At the r²SCAN level, TlAlSi3O8 [P-1] shows an effective mass of electrons at an angle of 11° to the crystallographic a axis of 0.61 m0, an effective electron mass along a direction 18° from [010] of 2.2 m0 and an effective mass of electrons at an angle of 17° to the normal of the ab plane of 4.3 m0.
According to r²SCAN, YSeF [Cmcm] has a VB1–VB2 splitting of 0.28 eV.
At the r²SCAN level, La2MgFe2 [Cmmm] shows a volume per atom of 25 A^3/atom.
According to r2SCAN+U, cubic RbNiF3 [Pm-3m] has a K0 of 85 GPa.
At the r2SCAN+U level, UNp2F11 [Ibam] shows an electron occupation of the 6d subshell per uranium atom of 1.1, a mean energy of the filled uranium 6d states measured from the Fermi level of -6.72 eV, an electron occupation of the 5f subshell per uranium atom of 2.5, a mean energy of the filled uranium 5f states measured from the Fermi level of -2.23 eV, an electron occupation of the 6d subshell per neptunium atom of 1.0 and a mean energy of the filled neptunium 6d states measured from the Fermi level of -6.44 eV.
At the r²SCAN level, LaScGe2 [Pnma] shows a reflectivity (450 nm) of 46 %, a reflectivity (550 nm) of 43 %, a reflectivity (633 nm) of 41 % and a reflectivity (650 nm) of 41 %.
According to r2SCAN+rVV10, CaSnSe3 [R-3] has a K0 of 53 GPa.
At the r²SCAN level, CaPd5In2 [Immm] shows a formation energy of -0.6 eV per atom.
According to r2SCAN + spin-orbit coupling, ScFeCo2 [R-3m] has an orbital magnetic moment of cobalt with spins along c of 0.082 μ_B and a μ_orb of Co (spins ∥ a) of 0.076 μ_B.
According to r²SCAN, HfTi3In2C2 [P3m1] has an average Bader volume of Hf of 14.0 Å^3, an average Bader volume of Ti of 10.3 Å^3, an average Bader volume of In of 26.4 Å^3 and an average Bader volume of C of 13.9 Å^3.
According to r²SCAN, Na4AgF5 [Immm] has an electron occupation of the 4d subshell per silver atom of 9.9, a mean energy of the filled silver 4d states measured from the valence band edge of -1.54 eV, an electron occupation of the 2p subshell per fluorine atom of 5.8 and a mean energy of the filled fluorine 2p states measured from the valence band edge of -3.71 eV.
At the r²SCAN level, Pd5CuAg4 [P4/mmm] shows a K0 of 145 GPa.
At the r²SCAN level, Sr3Ni4Ga2 [C2/m] shows an interband imaginary permittivity ε″ at 0.5 eV of 62, an interband imaginary permittivity ε″ at 0.75 eV of 39, an interband imaginary permittivity ε″ at 1 eV of 27, an interband imaginary permittivity ε″ at 1.25 eV of 19, an interband imaginary permittivity ε″ at 1.5 eV of 15 and an interband imaginary permittivity ε″ at 2 eV of 12.
According to r²SCAN, Sc2ZrRu3 [P-3m1] has a reflectivity (450 nm) of 43 %, a reflectivity (550 nm) of 48 %, a reflectivity (633 nm) of 46 % and a reflectivity (650 nm) of 45 %.
At the r2SCAN+rVV10 level, ordered Hg0.5Cd0.5Cl [R-3m] shows a hole effective mass in the ab plane of 0.64 m0 and a c-axis hole effective mass of 13 m0.
At the r²SCAN level, CaMgPt [P-62m] shows a volume-normalised absorption cross-section of a small spherical particle in water over 400–700 nm of 28 μm²/μm³ and a volume-normalised absorption cross-section of a small spherical particle in water over 700–1350 nm of 5.4 μm²/μm³.